DFT results

Formula; Symmetry; Functional; Formation energy [eV/atom]
Pb2PoSe; P4/mmm, #123; r²SCAN+rVV10; -0.4